[optB88-vdW on rev-vdW-DF2 geometries] unmodified tungsten (110), ordered monolayer of the carboxylic acid C12H24O2 (R-COOH → RCOO* + ½ H2, R = undecyl) (remark: not checked against measurements; a small difference, which magnifies errors; at one density or more, a carboxylate has bent over, and binds through its carbon too): reaction energy per added molecule (on going from 3.54 to 4.04 per nm², negative if favourable) = -2.6 eV
[r²SCAN+rVV10] amorphous SiO2 with 4.1 OH/nm², inhibitor layer of dichlorodimethylsilane (bound by SiMe2Cl2 + H* → SiC2H6Cl* + HCl), 1.45 nm² supercell (remark: this method missed its lab check on layers' densities and losses; one patch of a glass that a learned potential made; the slab has a lower form; this layer may not form): reaction energy per added molecule (from 0 to 0.7 per nm²) = -0.58 eV, reaction energy per added molecule (from 0.7 to 1.4 per nm²) = -0.37 eV, reaction energy per added molecule (from 1.4 to 2.1 per nm²) = -0.26 eV, reaction energy per added molecule (from 2.1 to 2.8 per nm²) = -0.19 eV, reaction energy per added molecule (from 2.8 to 3.4 per nm²) = 0.22 eV
[optB88-vdW on rev-vdW-DF2 geometries] unmodified silver (111), ordered monolayer of the thiol C4H10S (R-SH → RS* + ½ H2, R = butyl) (remark: not checked against measurements; without the metal adatoms that real thiolates bind; a small difference, which magnifies errors): reaction energy per added molecule (on going from 3.97 to 4.63 per nm², negative if favourable) = -1.1 eV, reaction energy per added molecule (on going from 4.63 to 5.56 per nm², negative if favourable) = -0.8 eV
[HSE06-D3(BJ)//r²SCAN+rVV10] model native oxide of Cu: Cu2O(100), bridging OH coverage 5.6 per nm², inhibitor layer of butanal (bound by butanal → C4H8O*), 1.43 nm² supercell (remark: r2SCAN+rVV10 missed its lab check on layers' densities and losses; sensitive to the site; this layer may not form): reaction energy per added molecule (from 4.2 to 4.9 per nm²) = -0.17 eV, reaction energy per added molecule (from 4.9 to 5.6 per nm²) = 0.23 eV
[rev-vdW-DF2] bare Cu(100), ordered monolayer of the thiol C18H38S (R-SH → RS* + ½ H2, R = octadecyl) (remark: not checked against measurements; without the metal adatoms that real thiolates bind; a small difference, which magnifies errors): reaction energy per added molecule (on going from 3.94 to 4.51 per nm², negative if favourable) = -2.7 eV, reaction energy per added molecule (on going from 4.51 to 5.26 per nm², negative if favourable) = -2.8 eV
[optB88-vdW on rev-vdW-DF2 geometries] β-Si3N4(0001) surface bearing 6.0 OH and 6.0 NH per square nanometer, ordered monolayer of the silanetriol C8H20O3Si (O-H* + R-Si(OH)3 → O-Si(OH)2R* + H2O, R = octyl) (remark: not checked against measurements; the silanes aren't cross-linked; a small difference, which magnifies errors): reaction energy per added molecule (on going from 2.00 to 4.00 per nm², negative if favourable) = -1.1 eV
[optB88-vdW//r²SCAN+rVV10] amorphous Al2O3 with 7.2 OH per nm², inhibitor layer of butylamine (bound by BuNH2 + OH* → C4H10N* + H2O), 1.11 nm² cell (remark: r2SCAN+rVV10 missed its lab check on layers' densities and losses; one patch of a glass that a learned potential made; some protons have moved; the full layer is unfavourable at 200 °C and 100 Pa; the slab has a lower form): reaction energy per added molecule (from 2.7 to 3.6 per nm²) = 0.13 eV, reaction energy per added molecule (from 3.6 to 4.5 per nm²) = 0.43 eV
[BEEF-vdW on rev-vdW-DF2 geometries] bare (100) surface of TiN, ordered monolayer of the phosphonic acid C12H27O3P (R-PO(OH)2 → RPO3* + H2, R = dodecyl) (remark: not checked against measurements; a small difference, which magnifies errors): reaction energy per added molecule (on going from 3.20 to 3.74 per nm², negative if favourable) = -0.6 eV, reaction energy per added molecule (on going from 3.74 to 4.48 per nm², negative if favourable) = -1.6 eV
[optB88-vdW on rev-vdW-DF2 geometries] clean monoclinic ZrO2(-111), ordered monolayer of the phosphonic acid C18H39O3P (R-PO(OH)2 → RPO3H* + H*, R = octadecyl, H* on a surface anion) (remark: not checked against measurements; a small difference, which magnifies errors; at one density or more, a proton has passed between the heads, so the equation gives their average form; at one density or more, protons moved, so the layer isn't quite the equation's product): reaction energy per added molecule (on going from 2.25 to 4.51 per nm², negative if favourable) = -4.0 eV
[rev-vdW-DF2] unmodified gold (111), ordered monolayer of the phosphonic acid C18H39O3P (R-PO(OH)2 → RPO3H* + ½ H2, R = octadecyl) (remark: not checked against measurements; without the herringbone reconstruction; a small difference, which magnifies errors): reaction energy per added molecule (on going from 3.43 to 3.92 per nm², negative if favourable) = -1.9 eV, reaction energy per added molecule (on going from 3.92 to 4.58 per nm², negative if favourable) = -2.2 eV
[optB88-vdW on rev-vdW-DF2 geometries] clean monoclinic HfO2(001), ordered monolayer of the thiol C11H24S (R-SH → RS* + H*, R = undecyl, H* on a surface anion) (remark: not checked against measurements; a small difference, which magnifies errors; at one density or more, includes a rearrangement of the surface): reaction energy per added molecule (on going from 2.53 to 3.79 per nm², negative if favourable) = -2.8 eV
[RPBE//r²SCAN+rVV10] bare Mo(110) slab, inhibitor layer of acetone (bound by acetone → C3H5O* + ½ H2), 1.54 nm² supercell (remark: r2SCAN+rVV10 missed its lab check on layers' densities and losses): reaction energy per added molecule (from 0 to 0.7 per nm²) = -0.72 eV, reaction energy per added molecule (from 0.7 to 1.3 per nm²) = -0.70 eV, reaction energy per added molecule (from 1.3 to 2 per nm²) = -0.59 eV, reaction energy per added molecule (from 2 to 2.6 per nm²) = -0.62 eV, reaction energy per added molecule (from 2.6 to 3.3 per nm²) = -0.14 eV, reaction energy per added molecule (from 3.3 to 3.9 per nm²) = 0.35 eV
[BEEF-vdW on rev-vdW-DF2 geometries] clean monoclinic WO3(001), ordered monolayer of the amine C6H7N (R-NH2 → RNH2*, R = phenyl) (remark: not checked against measurements; a small difference, which magnifies errors): reaction energy per added molecule (on going from 1.84 to 3.69 per nm², negative if favourable) = -0.9 eV
[optB88-vdW//r²SCAN+rVV10] bare Ru(0001) slab, inhibitor layer of chlorotrimethylsilane (bound by SiMe3Cl → SiC3H8Cl* + ½ H2), 1.57 nm² supercell (remark: r2SCAN+rVV10 missed its lab check on layers' densities and losses): reaction energy per added molecule (from 0 to 0.6 per nm²) = -0.62 eV
[optB88-vdW//r²SCAN+rVV10] Mo native oxide, modeled as a-MoO3 with 4.1 OH/nm², inhibitor layer of acetic acid (bound by AcOH + OH* → C2H3O2* + H2O), 1.46 nm² supercell (remark: r2SCAN+rVV10 missed its lab check on layers' densities and losses; one patch of a glass that a learned potential made; the full layer is unfavourable at 200 °C and 100 Pa): reaction energy per added molecule (from 3.4 to 4.1 per nm²) = 0.48 eV
[optB88-vdW on rev-vdW-DF2 geometries] bare rutile SnO2(110), ordered monolayer of the phosphonic acid C18H39O3P (R-PO(OH)2 → RPO3H* + H*, R = octadecyl, H* on a surface anion) (remark: not checked against measurements; sensitive to the slab's thickness; a small difference, which magnifies errors; at one density or more, a proton has passed between the heads, so the equation gives their average form; at one density or more, protons moved, so the layer isn't quite the equation's product): reaction energy per added molecule (on going from 2.33 to 3.11 per nm², negative if favourable) = -4.3 eV
[RPBE//r²SCAN+rVV10] bare Co(0001) slab, inhibitor layer of butanethiol (bound by BuSH → C4H9S* + ½ H2), 1.47 nm² supercell (remark: r2SCAN+rVV10 missed its lab check on layers' densities and losses): reaction energy per added molecule (from 0 to 0.7 per nm²) = -0.80 eV, reaction energy per added molecule (from 0.7 to 1.4 per nm²) = -0.65 eV, reaction energy per added molecule (from 1.4 to 2 per nm²) = -0.46 eV, reaction energy per added molecule (from 2 to 2.7 per nm²) = -0.37 eV, reaction energy per added molecule (from 2.7 to 3.4 per nm²) = -0.67 eV, reaction energy per added molecule (from 3.4 to 4.1 per nm²) = -0.11 eV
[optB88-vdW//r²SCAN+rVV10] hydroxylated wurtzite ZnO(0001), with 5.6 bridging OH per nm², inhibitor layer of (dimethylamino)trimethylsilane (bound by SiMe3(NMe2) + H* → SiC3H9* + C2H7N), 1.44 nm² cell (remark: r2SCAN+rVV10 missed its lab check on layers' densities and losses; this layer may not form): reaction energy per added molecule (from 0 to 0.7 per nm²) = -1.02 eV, reaction energy per added molecule (from 0.7 to 1.4 per nm²) = -1.10 eV, reaction energy per added molecule (from 1.4 to 2.1 per nm²) = -1.21 eV, reaction energy per added molecule (from 2.1 to 2.8 per nm²) = -1.30 eV, reaction energy per added molecule (from 2.8 to 3.5 per nm²) = 0.74 eV